Simulation summary

When NiVTe (P-3m1) is calculated with r²SCAN+rVV10, the resistivity times mean free path along worst axis is 89.2 ×10⁻¹⁶ Ω m² and the spin polarisation of current is 26 %.